Computed values

Task: estimate the r2SCAN meta-GGA result for tetragonal MgNb2Rh3 (space group No. 123).
Answer: V/N 15.4 A^3/atom

Q: What does r2SCAN meta-GGA give for rhombohedral ScAm3O6 (space group No. 148)?
A: The magnetization is 1.37 T.